Computed values

gas-to-solid reaction forming one HfSi$_2$(s) from HfBr$_4$(g) and 4/3 Si$_3$H$_8$(g), with 2 SiBr$_2$(g) and 16/3 H$_2$(g) as by-products
functional: optB88-vdW//rev-vdW-DF2
remark: this method missed its lab check, putting depositions too far uphill
electronic contribution to the reaction energy: 3.20 eV
ΔG$_{rxn}$ (200 °C, each gas at 1 bar): 0.29 eV
ΔG$_{rxn}$ (300 °C, each gas at 1 bar): -0.25 eV
ΔG$_{rxn}$ (400 °C, each gas at 1 bar): -0.80 eV

reaction NiCp(NO)(g) + 1/2 Si2H6(g) → NiSi(s) + 4/5 CpH(g) + CO(g) + 1/10 H2(g) + NH3(g)
functional: optB88-vdW//rev-vdW-DF2
remark: this method missed its lab check, putting depositions too far uphill
electronic contribution to the reaction energy: -2.82 eV
ΔG$_{rxn}$ (200 °C, each gas at 1 bar): -3.62 eV
ΔG$_{rxn}$ (300 °C, each gas at 1 bar): -3.82 eV
ΔG$_{rxn}$ (400 °C, each gas at 1 bar): -4.01 eV

the reaction 3 Rh(Me-amd)(CO)2(g) + 2 Si2H6(g) → Rh3Si4(s) + 3 CH3NCCH2(g) + 3 HCN(g) + 6 CO(g) + 21/2 H2(g), Me-amd: N,N'-dimethylacetamidinate
functional: optB88-vdW//rev-vdW-DF2
remark: this method missed its lab check, putting depositions too far uphill
electronic contribution to the reaction energy: 8.32 eV
ΔG$_{rxn}$ (200 °C, each gas at 1 bar): -4.51 eV
ΔG$_{rxn}$ (300 °C, each gas at 1 bar): -6.77 eV
ΔG$_{rxn}$ (400 °C, each gas at 1 bar): -9.04 eV

reaction Mo(N(CH3)2)4(g) → Mo(s) + 8/3 CH3NCH2(g) + 2/3 N2(g) + 8/3 CH4(g)
functional: rev-vdW-DF2
remark: this method missed its lab check, putting depositions too far uphill
electronic contribution to the reaction energy: 0.21 eV
ΔG$_{rxn}$ (200 °C, each gas at 1 bar): -3.73 eV
ΔG$_{rxn}$ (300 °C, each gas at 1 bar): -4.47 eV
ΔG$_{rxn}$ (400 °C, each gas at 1 bar): -5.20 eV

reaction Sc(Me-amd)Cp2(g) + 3/2 SiCl4(g) → ScSi(s) + 1/2 SiCl2(g) + 7 C2H2(g) + N2(g) + 5 HCl(g), Me-amd: N,N'-dimethylacetamidinate
functional: rev-vdW-DF2
remark: this method missed its lab check, putting depositions too far uphill
electronic contribution to the reaction energy: 23.47 eV
ΔG$_{rxn}$ (200 °C, each gas at 1 bar): 14.04 eV
ΔG$_{rxn}$ (300 °C, each gas at 1 bar): 12.34 eV
ΔG$_{rxn}$ (400 °C, each gas at 1 bar): 10.63 eV

reaction Ti(N(CH3)2)3Cp(g) + 4 SiH3Cl(g) → TiSi2(s) + CpH(g) + 3 CH3NCH2(g) + 2 SiCl2(g) + 7 H2(g)
functional: RPBE//rev-vdW-DF2
remark: this method missed its lab check, putting depositions too far uphill
electronic contribution to the reaction energy: 5.63 eV
ΔG$_{rxn}$ (200 °C, each gas at 1 bar): -0.22 eV
ΔG$_{rxn}$ (300 °C, each gas at 1 bar): -1.28 eV
ΔG$_{rxn}$ (400 °C, each gas at 1 bar): -2.34 eV

the reaction CoH(PF3)4(g) + 2 O2(g) → Co(s) + 4 POF3(g) + 1/2 H2(g)
functional: rev-vdW-DF2
remark: this method missed its lab check, putting depositions too far uphill
electronic contribution to the reaction energy: -8.99 eV
ΔG$_{rxn}$ (200 °C, each gas at 1 bar): -9.85 eV
ΔG$_{rxn}$ (300 °C, each gas at 1 bar): -10.03 eV
ΔG$_{rxn}$ (400 °C, each gas at 1 bar): -10.19 eV

reaction Ni(Me-amd)2(g) + 2 HCHO(g) → Ni(s) + 2 C2H2(g) + 4 HCN(g) + 2 CO(g) + 7 H2(g), Me-amd: N,N'-dimethylacetamidinate
functional: r2SCAN+rVV10//rev-vdW-DF2
remark: this method missed its lab check, putting depositions too far uphill
electronic contribution to the reaction energy: 13.39 eV
ΔG$_{rxn}$ (200 °C, each gas at 1 bar): 3.59 eV
ΔG$_{rxn}$ (300 °C, each gas at 1 bar): 1.93 eV
ΔG$_{rxn}$ (400 °C, each gas at 1 bar): 0.27 eV

reaction 9 W(s) + WH2Cp2(g) → 10 WC(s) + 6 H2(g)
functional: r2SCAN+rVV10//rev-vdW-DF2
remark: this method missed its lab check, putting depositions too far uphill
electronic contribution to the reaction energy: -6.09 eV
ΔG$_{rxn}$ (200 °C, each gas at 1 bar): -9.73 eV
ΔG$_{rxn}$ (300 °C, each gas at 1 bar): -10.22 eV
ΔG$_{rxn}$ (400 °C, each gas at 1 bar): -10.72 eV

5 Ti(CH$_3$)Cl$_3$ + 3 SiCl$_4$ + 16 H$_2$ → Ti$_5$Si$_3$ + 5 CH$_4$ + 27 HCl (Ti$_5$Si$_3$ solid, all other species gaseous)
functional: r2SCAN+rVV10//rev-vdW-DF2
remark: this method missed its lab check, putting depositions too far uphill
electronic contribution to the reaction energy: 18.56 eV
ΔG$_{rxn}$ (200 °C, each gas at 1 bar): 13.95 eV
ΔG$_{rxn}$ (300 °C, each gas at 1 bar): 12.88 eV
ΔG$_{rxn}$ (400 °C, each gas at 1 bar): 11.83 eV

the reaction Ru(hfac)2(CO)2(g) + Si2H6(g) → Ru(s) + 2 SiH3OC(CF3)(CHC(CF3)(O))(g) + 2 CO(g), hfac: hexafluoroacetylacetonate
functional: r2SCAN+rVV10//rev-vdW-DF2
remark: this method missed its lab check, putting depositions too far uphill
electronic contribution to the reaction energy: 1.60 eV
ΔG$_{rxn}$ (200 °C, each gas at 1 bar): -0.25 eV
ΔG$_{rxn}$ (300 °C, each gas at 1 bar): -0.61 eV
ΔG$_{rxn}$ (400 °C, each gas at 1 bar): -0.97 eV

the reaction Pt(CH3)2(CO)2(g) + 1/3 H2(g) → Pt(s) + 1/3 C2H4(g) + 2 CO(g) + 4/3 CH4(g)
functional: optB88-vdW//rev-vdW-DF2
remark: this method missed its lab check, putting depositions too far uphill
electronic contribution to the reaction energy: -0.03 eV
ΔG$_{rxn}$ (200 °C, each gas at 1 bar): -1.49 eV
ΔG$_{rxn}$ (300 °C, each gas at 1 bar): -1.78 eV
ΔG$_{rxn}$ (400 °C, each gas at 1 bar): -2.06 eV